First-principles data

CuAu-ordered Al0.5Ga0.5As; DFT (PBE) (remark: without LO-TO splitting); highest phonon wavenumber at q = 0 (without LO–TO splitting) 358 cm⁻¹